According to r2SCAN+rVV10, the band of the bend of SiH bonded to two Ge and Si (2 modes per cell) at the reacting site after the step AsH3(g) → AsH2* + H* (at the two atoms of one dimer (bare Si and bare Si)) on adsorbate-free Si₀.₂₅Ge₀.₇₅(001)-2×1 (2.5 nm² cell) (remark: the product may have lower forms) has a harmonic wavenumber (intensity-weighted mean) of 613 cm-1 and a harmonic wavenumber with D in place of H of 463 cm-1.
At the PBEsol level, the band of the bend of OH bonded to Si (mixed with the rock of CH3 bonded to C; rock of CH2 bonded to C and N; the higher in wavenumber of 2 such; 2 modes per cell) at the reacting site after the step O-H* + SiMe3(NEt2) → O-SiMe2(NEt2)* + CH4 on amorphous SiO₂ with 4.1 OH/nm² (1.5 nm² cell) (remark: such values missed their lab check in r2SCAN+rVV10; one small patch, and a learned potential made the glass; the product may have lower forms) shows a harmonic wavenumber (intensity-weighted mean) of 1248 cm-1.
According to RPBE at r2SCAN's lattice, interstitial B in BN (F-43m) (charge 0, C2v symmetry, local vibrational mode: the 3rd highest of 3) (remark: may lie within the host's longitudinal optical band) has a harmonic wavenumber of 1346 cm-1.
At the PBEsol level, the band of the bend of CH bonded to two C and Co (mixed with the C-C stretch of CH bonded to two C and Co; the 3rd highest in wavenumber of 6 such; 2 modes per cell) at the reacting site after the step CoCp(CO)2 → Co(C5H5)(CO)* + CO* on pristine Ir(111) (1.0 nm² cell) (remark: such values missed their lab check in r2SCAN+rVV10; the product may have lower forms) shows a harmonic wavenumber (intensity-weighted mean) of 1029 cm-1.
According to r2SCAN+rVV10, the band of the antisymmetric Si-C stretch of C bonded to B and three Si (one mode per cell) at the reacting site after the step BH3(g) → BH2* + H* (at the two atoms of one dimer (bare Si and bare C)) on clean 2×1-reconstructed Si(001) surface (2.4 nm² cell) (remark: the product may have lower forms; less sure, as it couples to atoms that were held) has a harmonic wavenumber of 513 cm-1 and a harmonic wavenumber with D in place of H of 485 cm-1.
According to r2SCAN+rVV10, the band of the Ga-N stretch of NH2 bonded to Ga (4 modes per cell) at the reacting site before the step N-H* + HfCl4 → N-HfCl3* + HCl on saturated GaN(101̄0) with one Ga–NH₂ bond per topmost Ga and one N–H bond per topmost N (1.0 nm² cell) has a harmonic wavenumber (intensity-weighted mean) of 602 cm-1 and a harmonic wavenumber with D in place of H of 582 cm-1.
According to r2SCAN, the P-Cl pair (PSi–ClC) in 4H-SiC (4H polytype, charge +2, Cs symmetry, local vibrational mode: the 2nd highest of 3, mostly of atoms other than the defect's P, in a phonon gap) (remark: its lab check passed, but had no case like this) has a harmonic wavenumber of 674 cm-1.
According to r2SCAN, Al on the In site (AlIn) in bixbyite In₂O₃ (Ia3̄, No. 206) (charge +1, C2 symmetry, local vibrational mode: the 2nd highest of 2, mostly of atoms other than the defect's Al, in a phonon gap) (remark: its lab check passed, but had no case like this; may lie within the host's longitudinal optical band) has a harmonic wavenumber of 268 cm-1.
At the r2SCAN+rVV10 level, a gain peak (mostly the C-H stretch of CH2 bonded to C and N; the higher in wavenumber of 2 such) in the infrared difference spectrum (after less before, reacting groups only, field normal to the surface, 20 cm-1 line width) of the step Ge-H* + Hf(NEtMe)4 → Ge-NEtMe* + HfH(NEtMe)3 on H–Ge(100)(2×1) with one Ge–H bond per dimer atom (1.3 nm² cell) (remark: the product may have lower forms) shows a harmonic wavenumber of 2992 cm-1.
At the RPBE level, the Ta-P pair (TaW–PSe) in 2H-WSe₂ (2H polytype, at the measured lattice, charge 0, Cs symmetry, local vibrational mode: the highest of 3) shows a harmonic wavenumber of 364 cm-1.
At the r2SCAN level, Be on In's site next to N on P's site in zinc-blende InP (F-43m) (charge +2, Cs symmetry, local vibrational mode: the 3rd highest of 9 found about its light atoms, an asymmetric P-Be-P stretch) shows a harmonic wavenumber of 570 cm-1 and a harmonic wavenumber (64-site cell, one k-point) of 582 cm-1.
According to rev-vdW-DF2, the band of the antisymmetric C-H stretch of CH3 bonded to C (4 modes per cell) at the reacting site after the step Ru(dmbd)(CO)3 → Ru(dmbd)(CO)2* + CO (dmbd = 2,3-dimethylbutadiene) on hydroxylated α-Al₂O₃(0001) surface with 15.3 bridging OH groups per nm² (1.4 nm² cell) (remark: such values missed their lab check in r2SCAN+rVV10; the product may have lower forms) has a harmonic wavenumber (intensity-weighted mean) of 3035 cm-1.